Computed values

formula	system	functional	remark	electronic reaction energy [eV]	reaction free energy with each gas at 1 bar (200 °C) [eV]	reaction free energy with each gas at 1 bar (300 °C) [eV]	reaction free energy with each gas at 1 bar (400 °C) [eV]
reaction Cu(hfac)(cod)(g) + 1/2 SiH(CH3)3(g) → Cu(s) + 1/2 Si(CH3)3(OC(CF3)(CHC(CF3)(O)))(g) + 1/2 Hhfac(g) + cod(g)	Hhfac: hexafluoroacetylacetone (enol), cod: 1,5-cyclooctadiene, hfac: hexafluoroacetylacetonate	rev-vdW-DF2	this method missed its lab check, putting depositions too far uphill	-0.28	-0.74	-0.84	-0.93
reaction Ti(C6H6)2(g) + 2 SiH3N(CH3)2(g) → TiSi2(s) + C6H6(g) + 2 CH3NCH2(g) + 3 C2H2(g) + 4 H2(g)	-	rev-vdW-DF2	this method missed its lab check, putting depositions too far uphill	8.16	2.77	1.80	0.81
reaction CoCp(CO)2(g) + 2/3 Si3H8(g) → CoSi2(s) + CpH(g) + 2 CO(g) + 13/6 H2(g)	-	rev-vdW-DF2	this method missed its lab check, putting depositions too far uphill	-0.15	-2.25	-2.65	-3.05
reaction Ir(C2H4)2Cp(g) + 5/6 chd(g) → Ir(s) + 25/18 C6H6(g) + 17/6 C2H4(g)	chd: 1,3-cyclohexadiene	RPBE//rev-vdW-DF2	this method missed its lab check, putting depositions too far uphill	-1.15	-3.01	-3.37	-3.73
reaction 13/5 Ti5Si3(s) + SiHCl3(g) → 11/5 Ti5Si4(s) + 3/2 TiCl2(s) + 1/2 TiH2(s)	-	r2SCAN+rVV10//rev-vdW-DF2	not checked against measurements	-3.56	-2.35	-2.11	-1.88
reaction ZrCp2Cl2(g) + 5 SiHCl3(g) + 5 H2(g) → ZrSi2(s) + 3 SiCl4(g) + 5 C2H4(g) + 5 HCl(g)	-	r2SCAN+rVV10//rev-vdW-DF2	this method missed its lab check, putting depositions too far uphill	5.75	4.51	4.14	3.79
reaction W(CH3)6(g) + 3 chd(g) → W(s) + 3 C6H6(g) + 6 CH4(g)	chd: 1,3-cyclohexadiene	r2SCAN+rVV10//rev-vdW-DF2	this method missed its lab check, putting depositions too far uphill	-7.89	-10.93	-11.53	-12.12
reaction 3 HfBr4(g) + 9/2 (CH3)2NNH2(g) → Hf3N4(s) + 9/2 CH3NCH2(g) + 12 HBr(g) + 1/2 NH3(g)	-	optB88-vdW//rev-vdW-DF2	this method missed its lab check, putting depositions too far uphill	6.78	-1.05	-2.31	-3.57
Ni(CH2CHCH2)2(g) + 11 AlH(CH3)2(g) -> NiAl3(s) + 2 Al(CH2CHCH2)(CH3)2(g) + 6 Al(CH3)3(g) + 11/2 H2(g)	-	rev-vdW-DF2	this method missed its lab check, putting depositions too far uphill	-7.41	-6.87	-6.82	-6.77
the reaction Mo(CO)6(g) + 6 SiH2I2(g) → MoSi2(s) + 4 SiHI3(g) + 6 CO(g) + 4 H2(g)	-	optB88-vdW//rev-vdW-DF2	this method missed its lab check, putting depositions too far uphill	3.62	-0.89	-1.74	-2.58
HfF4(g) + 5 SiHCl3(g) -> HfSi(s) + 4 SiCl3F(g) + H2(g) + 3 HCl(g)	-	RPBE//rev-vdW-DF2	this method missed its lab check, putting depositions too far uphill	2.72	1.76	1.57	1.38
reaction Ni(CH2CHCH2)Cp(g) + 77/10 O2(g) → Ni(s) + 37/5 CO2(g) + 3/5 CO(g) + 5 H2(g)	-	r2SCAN+rVV10//rev-vdW-DF2	this method missed its lab check, putting depositions too far uphill	-30.12	-32.96	-33.42	-33.90
reaction Cu(hfac)(vtms)(g) → SiO2(s) + Cu(s) + 33/4 C(s) + 7/4 CH4(g) + 6 HF(g)	hfac: hexafluoroacetylacetonate, vtms: vinyltrimethylsilane, SiC5H12	optB88-vdW//rev-vdW-DF2	this method missed its lab check, putting depositions too far uphill	-8.92	-13.08	-13.89	-14.68